First-principles data

tetragonal AlZr2 [I4/mcm] was studied in LDA, where its mean atomic volume equals 19.9 Å³ per atom.